DFT results

Q: What does MACE-MPA-0 (machine-learned potential) give for CdZnO2 [P3m1]?
A: The volume is 15 Å³/atom.